Computed values

hybrid DFT (HSE06) predicts that the Si$_{\mathrm{Hf}}$–Vac$_{\mathrm{O}}$ center in monoclinic hafnium dioxide (space group P2$_{1}$/c) (remark: some electrons of Si_Hf–v_O(-4) may be the host's own) has a net spin moment (charge -4) of 0 μB. hybrid DFT (HSE06) gives the Ge$_{\mathrm{Zr}}$–Sr$_{\mathrm{Zr}}$ center in m-zirconium oxide a net spin moment (charge -2) of 0 μB and a net spin moment (charge -4) of 0 μB.